{"compound": "CsRb3Se2", "space_group": "P-4m2", "method": "DFT-HSE06", "a-axis lattice constant [Å]": 5.778, "c [Å]": 8.171, "mass per unit volume [g/cc]": 3.331, "mean NN distance [Å]": 3.527, "average distance from Se to its 8 nearest neighbors [Å]": 3.538}
{"compound": "AuCu2Sn", "space_group": "P3m1", "method": "DFT-HSE06", "electronic density of states near the Fermi level (within about 0.2 eV) [states/eV per atom]": 0.284, "average band velocity magnitude at EF [10⁵ m/s]": 10.46}
{"compound": "trigonal LaScCN2O2", "space_group": "No. 156", "method": "mBEEF", "formation energy [eV atom⁻¹]": -2.26}
{"compound": "monoclinic NaSe", "space_group": "No. 12", "method": "DFT-HSE06", "computed band-gap energy [eV]": 1.71}
{"compound": "tetragonal MoCu3", "space_group": "No. 123", "method": "DFT-HSE06", "computed band-gap energy [eV]": 0.00}
{"compound": "tetragonal Cu2GaBTe4", "space_group": "No. 82", "system": "+1% uniaxial strain along [100]", "method": "DFT-HSE06", "computed band-gap energy [eV]": 1.56}
{"compound": "alpha-NbPd3", "system": "-0.5% biaxial strain in the (110) plane", "method": "DFT-HSE06", "frequency of the lowest Γ-point optical mode (negative values denote imaginary frequencies) [cm^-1]": 142.8}
{"compound": "Hf2S", "space_group": "P63/mmc", "system": "+2.4% biaxial strain in the (10-10) plane", "method": "DFT-r2SCAN", "frequency of the lowest Γ-point optical mode (negative values denote imaginary frequencies) [cm^-1]": 71.51}
{"compound": "LaYO3", "space_group": "Imma", "method": "DFT-r2SCAN", "mass per unit volume [g/cc]": 5.919, "mean NN distance [Å]": 2.263, "a-axis lattice constant [Å]": 6.009, "lattice constant b [Å]": 8.673, "c [Å]": 5.939, "minimum nearest-neighbour distance for Y [Å]": 2.226}
{"compound": "Sr2ScO3H", "space_group": "I4mm", "method": "DFT-r2SCAN", "computed band-gap energy [eV]": 4.70}
{"compound": "trigonal BaRhO6I", "space_group": "No. 149", "method": "DFT-HSE06", "computed band-gap energy [eV]": 3.37}
{"compound": "rhombohedral In7PAs6", "space_group": "No. 160", "system": "+1% uniaxial strain along [11-20]", "method": "DFT-r2SCAN", "remark": "without LO-TO splitting", "highest phonon wavenumber at q = 0 (without LO–TO splitting) [cm^-1]": 315}